Computed values

- ordered CdSe0.75Te0.25 (space group P3m1), neutral Cd-on-Te antisite (site 1 of 2), 48 atoms per supercell, pure elements as reference: MACE-MPA-0+D3(BJ) (machine-learned potential) formation energy 2.24 eV